We ran PET-OMat-S (machine-learned potential) on Ti4V2Ge5 [Ibam] and found that its volume is 15.3 Å³/atom.